HSE06@PBE run on herzenbergite (SnS), (010)-oriented surface, 6.0 Å film finished: electron affinity = 4.2 eV; vs experimental value: SnS (Pnma): electron affinity 3.65 eV (single crystal, 300 K, XPS and IPES)
optB88-vdW run on black As, two-dimensional (2D) nanosheet, 2 layers finished: electron affinity = 4.2 eV
PBE0@PBE run on Si2N2O (Cmc21), (010) surface, 11.1 Å film finished: electron affinity = 2.6 eV
DFT (LDA) run on trigonal AlInSb2 (P3m1), (11-20)-oriented surface, 6.7 Å film finished: electron affinity = 4.6 eV
HSE03 run on ZrO2, (100) film, about 9 Å thick, with Hf for the outermost Zr finished: electron affinity = 1.7 eV
LDA+U run on karrooite (MgTi2O5) (Cmcm), (001) surface, 5.0 Å film finished: electron affinity = 3.0 eV
LAK run on BiSbS3, sheet (remark: doubtful) finished: electron affinity = 4.9 eV
PBE+D3(BJ) run on rhombohedral GaInS2 (R3m), two-dimensional (2D) nanosheet, 1 layer (remark: doubtful) finished: electron affinity = 4.6 eV
rSCAN run on monoclinic WCu2S2Se2 (P2), two-dimensional (2D) nanosheet, 1 layer finished: electron affinity = 4.1 eV
rVV10 run on orthorhombic PdS2, two-dimensional (2D) nanosheet, 4 layers finished: electron affinity = 4.9 eV
DFT (LDA) run on BN, Si-on-B substitution in a sheet, 1 in 16 finished: electron affinity = 3.2 eV
rev-vdW-DF2 run on trigonal Ge2Al2S5 (P-3m1), two-dimensional (2D) nanosheet, 1 layer finished: electron affinity = 5.5 eV
SCAN run on tetragonal GaPO4 (I-4), (100)-oriented surface, 4.9 Å film finished: electron affinity = 5.1 eV
hybrid DFT (HSE06) run on monoclinic ThTe3 (P2_1/m), two-dimensional (2D) nanosheet, 1 layer finished: electron affinity = 4.5 eV
DFT (PBEsol) run on orthorhombic Ta2O5 (Pmmn), (010)-oriented surface, 6.5 Å film finished: electron affinity = 3.8 eV; vs experimental value: Ta2O5 (phase not stated): electron affinity 3.3 eV
DFT (PBE) run on AlBN2, (11-20)-oriented film, about 7 Å thick, with As for the outermost N finished: electron affinity = 3.8 eV